DFT results

Compound & Space group & Case & Functional & Remark & Result \\
\hline
amorphous In-Ga-Zn-O (In:Ga:Zn = 1:3:2) & - & 13 non-hydroxyl O atoms (those within 4 Å of the defect) at interstitial H (charge +1; as a hydroxyl; nearest metals Zn at 2.4 Å, Zn at 2.5 Å, Ga at 2.6 Å, Zn at 2.7 Å and In at 2.7 Å) & r2SCAN & not checked against measurements; a learned potential made the glass; without the cell's charged background, about 0.2 eV higher per unit of positive charge & site-averaged initial-state O 1s CLBE shift relative to the same sites without the defect 0.16 eV \\
amorphous Al$_2$O$_3$ with 7.2 OH groups/nm² & - & surface O atom (bonded to 3 Al; accepting an H bond from O; 2.9 Å below the adsorbate-free surface's top heavy atom) beside reacted CF3COOH (split into C2F3O2 (on Al) and H (on O)), adsorbed at a surface density of 0.90 × 10¹⁴ per cm² & r2SCAN on r2SCAN+rVV10 geometries & one small patch, and a learned potential made the glass; the surface is metastable, as it has a lower form; other products may be lower & Bader charge on O in the ground state -1.63 e; net Bader charge of the core-ionized oxygen atom, core-hole charge included -0.94 e \\
reaction Ir(cod)(Cp)* + O* → Ir(cyclo[CCH2CH2CHCHCH2CH2CH])(Cp)* + OH* on Ir(111) & - & cod: 1,5-cyclooctadiene & optB88-vdW//rev-vdW-DF2 & the same calculation in rev-vdW-DF2 missed its lab check; a lower path, on which other bonds change too, may exist & activation barrier with respect to the separately adsorbed reactants 0.75 eV \\
fluorinated anatase TiO$_2$(101), with 10.3 F per nm² & - & reaction Ti(CH3)2* + 2 F* → Ti vacancy + TiF2(CH3)2(g) at a top Ti atom (originally bonded to 4 O and 2 F), simulation cell with a 1.16 nm² cross-section parallel to the surface & ωB97M-V//r2SCAN+rVV10 & not checked against measurements; a state may be metastable & energy to desorb the etch product 3.40 eV \\
[VOF$_2$(H$_2$O)$_3$]⁺(aq) & - & dist. oct., spin mult. 1 & B3LYP-D4/C-PCM with no outer waters & - & bond length d(V-F) 1.757 Å; V–oxo bond length 1.557 Å; shortest V–O(aqua) bond length 2.065 Å; largest V–O$_w$ bond distance 2.247 Å \\
ferromagnetic Ni(111) slab with one Ru-for-Ni substitution 2.0 Å below the surface & - & - & rev-vdW-DF2 & - & Δz of Ru from the topmost clean-surface atoms (positive outward) -1.93 Å; off-site displacement of Ru 0.07 Å; r(Ru–nearest Ni) 2.47 Å; q$_{Bader}$(Ru) 0.00 e; change in the slab's magnetic moment -0.1 μB; maximum displacement of the host atoms 0.08 Å \\
neutral Zr atom interacting with a neutral Bi atom in vacuum & - & lowest-energy spin-unrestricted solution found & scalar-relativistic r2SCAN & - & S² expectation value at an internuclear distance of 0.35 Å 0.75; S² expectation value at an internuclear distance of 0.4 Å 3.76; S² expectation value at an internuclear distance of 0.45 Å 8.75; S² expectation value at an internuclear distance of 0.5 Å 3.76; S² expectation value at an internuclear distance of 0.6 Å 0.76; S² expectation value at an internuclear distance of 0.7 Å 0.75 \\
gas-phase ion-pair formation e⁻ + GeMeCl → GeCl⁺ + CH3⁻ + e⁻ & - & - & B2GP-PLYP-D3(BJ)//ωB97X-D3(BJ) & not checked against measurements & thermodynamic threshold (T = 0 K) 10.05 eV \\
amorphous In-Ga-Zn-O (In:Ga:Zn = 5:1:3) & - & O atom (bonded to 3 In and 1 Zn; 3.97 Å from the defect) at interstitial H (charge -1; as H on metal; nearest metals Zn at 1.7 Å, In at 1.9 Å, In at 2.9 Å, Zn at 3.1 Å and In at 3.5 Å) & r2SCAN & such values missed their lab check; a learned potential made the glass; usually not the lowest form at this charge; includes a lasting rearrangement of the glass & C_Q(¹⁷O) 2.75 MHz; asymmetry parameter η of the electric field gradient tensor 0.33 \\
non-crystalline InGaZnO$_4$ with an adsorbate-free surface & - & reaction NH3 → NH2* + H* (dissociative adsorption), calculated in a cell of 1.16 square nanometers & transition-state theory on r2SCAN+rVV10 & this method missed its lab check on barriers; one patch of a glass that a learned potential made & log10 of the rate constant (s⁻¹) for reaction from the adsorbed state at 100 °C 2.0; log10 of the rate constant (s⁻¹) for reaction from the adsorbed state at 200 °C 4.3; log10 of the rate constant (s⁻¹) for reaction from the adsorbed state at 300 °C 5.7; log10 of the rate constant (s⁻¹) for reaction from the adsorbed state at 400 °C 6.8 \\
slab of AlN(10$\bar{1}$0) with one OH adsorbed at each top-layer Al site and one H at each top-layer N site & - & etch step *Al + *OH + HBr(g) → *Al-Br + H2O(g) (HBr turning OH into H2O), computational cell spanning 0.93 nm² in the surface plane & transition-state theory on rev-vdW-DF2//r2SCAN+rVV10 & not checked against measurements; a barrierless path may exist; a higher saddle may lie on the way; the saddle covers only a later part of the step; the surface is metastable, as it has a lower form & log10 reaction rate (s⁻¹ per free site, from gas, 1 Torr, 25 °C) 0.3; log10 reaction rate (s⁻¹ per free site, from gas, 1 Torr, 250 °C) 0.9; log10 reaction rate (s⁻¹ per free site, from gas, 1 Torr, 600 °C) 1.3; decadic logarithm of the rate coefficient in s⁻¹ for passage over the barrier from the path's initial configuration at 25 °C -0.6; decadic logarithm of the rate coefficient in s⁻¹ for passage over the barrier from the path's initial configuration at 250 °C 5.2; decadic logarithm of the rate coefficient in s⁻¹ for passage over the barrier from the path's initial configuration at 600 °C 8.3 \\
β-Si3N4 & P63/m & P on N's site, charge -1, spin 1/2, on the N site with 3 Si at a mean 1.74 Å, about C1 symmetry, nucleus: P with 3 Si at 2.08 to 2.18 Å, part of the defect, 2.18 Å from the atom with the most spin & PBEsol on HSE06 geometries & this charge is never the stable one; the isotropic part lacks core polarization; in a test radical the isotropic part was over 25% off the all-electron value & ³¹P Fermi contact hyperfine constant 18.8 MHz; ³¹P anisotropic hyperfine coupling constant b (A∥ = a + 2b) 2.33 MHz \\
3C-GaP & - & Ni$_{\mathrm{i}}$, μ$_i$ = μ$_i$(pure element) for every species & r2SCAN with HSE06 band edges & a lower state may be missing; not checked against measurements & formation energy with the Fermi level at midgap 1.40 eV; lowest-formation-energy charge state at midgap 0.00 e \\
polar orthorhombic ZrO$_2$ with Ce substituting for 6.25% of the cations & - & (001) thin film under -2% biaxial strain, one quasirandom Zr$_{30}$Ce$_2$O$_{64}$ supercell & PBEsol & not checked against measurements & one third of the trace of the static dielectric tensor at fixed strain 26.1; static dielectric constant perpendicular to the film plane at constant strain 28.9; average high-frequency dielectric constant ε$_∞$ 5.68; ε$_{11}$^S (static, a = long axis) 22.2; ε$_{22}$(0), electronic plus ionic, at fixed strain 27.2; static dielectric constant along the polar c axis at fixed strain 28.9 \\
the reaction Si2Cl6* → 2 SiCl3* on Si-terminated Mo3Si(110) & - & - & RPBE//rev-vdW-DF2 & only an estimate, as no saddle converged & apparent activation energy relative to the gas-phase reactant 1.62 eV \\
adsorbed Si$_3$H$_8$ on the silicon-terminated (111) surface of C54-phase TiSi$_2$ already bearing 10.3 chlorine adatoms per square nanometer & - & 1.36 nm² of surface per periodic cell & RPBE//rev-vdW-DF2 & the same calculation in rev-vdW-DF2 missed its lab check on clean surfaces; the surface itself rearranges; the layer rearranges into a lower form than its reference; an adsorbed state may be short-lived; it may split as it lands; the layer has a lower arrangement that the search missed; may include a further rebuilding of the surface & adsorbate binding energy (negative = attractive) 0.19 eV \\
a-In-Zn-O (cation ratio In:Zn = 1:2) & - & O atom (bonded to 2 In and 2 Zn; 3.16 Å from the defect) at an O vacancy holding one H (charge +1; as H on metal; the missing O was bonded to 4 In; nearest metals In at 1.9 Å, In at 2.2 Å, In at 2.5 Å, Zn at 2.9 Å and In at 2.9 Å) & HSE06 on r2SCAN geometries & such values missed their lab check; a learned potential made the glass & C_Q(¹⁷O) 2.88 MHz \\
organosilicate glass (SiCOH) with one methyl group to three Si (modelled as Si30C10O55H30) & - & one Kr atom, at one cell's bottleneck, in a ring of 12 Si and 12 O atoms, centred 1.58 Å from the nearest atom of the undisturbed glass, closest contact Kr to H 2.65 Å & rev-vdW-DF2 on r2SCAN+rVV10 geometries & not checked against measurements; the glass is a bond-switching model & E$_a$ for permeation (highest transition state on the easiest route through the glass vs. the free gas) 0.73 eV; migration barrier from the lowest-energy site to the highest saddle point on the most favorable path through the glass 1.05 eV \\
amorphous HfO$_2$ with 6.7 OH/nm² & - & reaction O-H* + Hf(NMe2)4 → O-Hf(NMe2)3* + HNMe2 (Hf(NMe2)4 = tetrakis(dimethylamido)hafnium), 1.19 nm² slab cell, gas phase at 10 Pa & transition-state theory on HSE06-D3(BJ)//r2SCAN+rVV10 & r2SCAN+rVV10 missed its lab check on sticking probabilities; a lower path may exist; includes a rearrangement of the surface; one patch of a glass that a learned potential made; with estimated vibrations & log10 of the net rate per site in s⁻¹ at 150 °C, ignoring competing reactions 4.1; log10 of the net rate per site in s⁻¹ at 250 °C, ignoring competing reactions 4.1; log10 of the net rate per site in s⁻¹ at 350 °C, ignoring competing reactions 4.0; log10 of the net rate per site in s⁻¹ at 450 °C, ignoring competing reactions 4.0 \\
Os & P63/mmc & - & LAK & not checked against measurements & Fermi surface area (both spin channels included) 53.0 Å⁻²; mean Fermi velocity v$_F$ 8.52 ×10⁵ m/s; density of states at the Fermi level 0.551 states/(eV atom) \\
atomic Cu adsorbed on Al-terminated θ-CuAl2(001) precovered with 15.7 Al per nm² & - & 1.46 nm² cell & rev-vdW-DF2 & this method missed its lab check on clean surfaces; the surface itself rearranges; an adsorbed state may be short-lived & formation energy relative to Cu(s) -0.26 eV; adsorption energy difference from the bare surface (positive if weaker) -0.66 eV \\
gaseous MoCl2(PMe3) & - & name: dichloro(trimethylphosphine)molybdenum & r2SCAN-D4//ωB97X-D3(BJ) & not checked against measurements; a ground state's spin is unsure & EA_adiab 0.90 eV; VDE (anion) 1.56 eV \\
tetragonal BaTiO$_3$ & No. 99 & Ni$_{\mathrm{i}}$ & DD-RSH-CAM & the perfect host is probably unstable at 0 K; a lower state may be missing; a further charge may be stable; this method missed its lab check & lowest stable charge state 0.00 e \\
Pca21-phase HfO$_2$ doped with 6.25% La and 6.25% Al (cation-site basis) and containing 3.12% compensating O vacancies (O-site basis) & - & zero stress, single Hf$_{28}$La$_2$Al$_2$O$_{62}$ SQS, single domain, axis 1 ∥ long axis, axis 3 ∥ P (fluorite reference) & PBEsol & not checked against measurements; the polar phase is strongly distorted & elastic modulus C11 298 GPa; elastic modulus C22 347 GPa; elastic modulus C33 357 GPa; elastic modulus C23 123 GPa; elastic modulus C13 98 GPa; elastic modulus C12 118 GPa \\